Computed values

a free-standing (001) film of 6 cation layers cut from antipolar orthorhombic (Pbca) HfO2, indexed on a 10.0 × 5.2 × 5.0 Å cell, bare, doped with 2 Gd for Hf and 1 O vacancy per 52 Å² cell, dopants in the middle layers | PBEsol on r²SCAN+rVV10 geometries (remark: not checked against measurements; includes a rearrangement of a face) | solution energy with chemical potentials set by bixbyite-type Gd₂O₃ and m-HfO₂: 0.322 eV per Gd | magnitude of the dopant-induced change in the vacuum potential step across the slab: 1.05 eV
freestanding (001)-oriented antipolar Pbca ZrO₂ thin film with a thickness of 6 cation layers, indexed with a = 10.1 Å, b = 5.3 Å, c = 5.1 Å, no adsorbates, Gd-doped in the second cation layer, 2 Gd on Zr sites and 1 O vacancy per 53 Å² cell | LDA on r²SCAN+rVV10 geometries (remark: not checked against measurements) | solution energy with chemical potentials set by bixbyite-type Gd₂O₃ and m-ZrO₂: -0.439 eV per Gd | ΔE_vac(doped) − ΔE_vac(undoped) with ΔE_vac taken as dopant-side face minus far face: 1.03 eV
isolated slab with 6 metal-atom layers built from bulk P21/c Hf₀.₅Zr₀.₅O₂ in the (1̄11) orientation, Hf and Zr in alternate planes, with 2 H2O taken up on each face, doped with 2 Gd for Hf and 1 O vacancy per 44 Å² cell, dopants in the middle layers | PBEsol on r²SCAN+rVV10 geometries (remark: not checked against measurements) | solution energy with chemical potentials set by bixbyite-type Gd₂O₃ and m-HfO₂: 0.667 eV per Gd